Task: estimate the r²SCAN result for S3Sc2Se3Zr2 (space group Pm).
Answer: calculated Eg 0.00 eV

Q: What does HSE give for a (110)-cut slab of CaGaScZn (slab thickness of about 7 Å)?
A: The calculated Eg is 0.00 eV.

Task: estimate the GGA-PBEsol result for Ga3NbTi4 (space group I4/mmm).
Answer: calculated Eg 0.00 eV

Q: What does GGA-PBEsol give for the (10-11) surface of DyAl2Si2 (space group P-3m1) (12.6 Å film) (remark: not the ground state)?
A: The calculated Eg is 0.00 eV.

Q: What does r2SCAN+rVV10 give for the (10-10) surface of Sr2NiCu (space group P63/mmc) (7.2 Å film)?
A: The calculated Eg is 0.00 eV.

Task: estimate the HSE result for the (110) surface of Fe5Pt4Pd (space group P4/mmm) (5.7 Å film).
Answer: calculated Eg 0.00 eV

Task: estimate the rev-vdW-DF2 result for the (010) AtBa2N2 surface (space group C2/c) (6.6 Å thin film).
Answer: calculated Eg 0.00 eV

Q: What does HISS give for Cu2La3Ni7 (space group C2/m)?
A: The calculated Eg is 0.00 eV.

Q: What does HSE give for SiO2 (space group P212121)?
A: The calculated Eg is 7.43 eV.
In experiments on SiO2 (phase not stated), the band gap is 9.0 eV (300 K).

Q: What does r2SCAN+SOC give for the (11-20) surface of Ba2AgCu (space group R3m) (9.2 Å film)?
A: The calculated Eg is 0.00 eV.

Task: estimate the HSE result for the (010) IrO4Rb4 surface (space group C2/m) (12.9 Å thin film) (remark: doubtful: two programs disagree under PBEsol).
Answer: calculated Eg 1.70 eV

Q: What does HSE give for the (11-20) CdS2SeZn2 surface (space group R3m) (3.9 Å thin film)?
A: The calculated Eg is 3.62 eV.

Task: estimate the r²SCAN result for the (11-20) SbSc surface (space group P63/mmc) (8.2 Å thin film) (remark: doubtful: the gap is so narrow that the bands may be crossed or inverted).
Answer: calculated Eg 0.13 eV

Task: estimate the HSE result for the (10-10) AgCa4Pt3 surface (space group R-3m) (4.3 Å thin film).
Answer: calculated Eg 0.00 eV

Task: estimate the HSE result for the (101) Sn2V surface (space group I4/mcm) (6.2 Å thin film).
Answer: calculated Eg 0.00 eV

Q: What does HSEsol give for the (001) Au3LaSr surface (space group Cmcm) (4.6 Å thin film)?
A: The calculated Eg is 0.00 eV.